With PBEsol on rescaled r2SCAN geometries, we obtain for cleavage along a (0001) plane doped with Pd at Ru sites in ruthenium in P6_3/mmc, hexagonal (Pd areal density 3.95 nm⁻², i.e. 1 per 4 in-plane primitive cells, uncharged cell, interlayer spacing 2.13 Å at the cut) (remark: not checked against measurements) a W_sep(with Pd) − W_sep(pure) per Pd atom for rigid cleavage of -0.94 eV, a critical stress σ_c for rigid cleavage, estimated at the r²SCAN peak-stress opening of 39.0 GPa and a relative change in peak traction compared with the pure crystal, estimated at the r2SCAN peak opening of -7.4 %.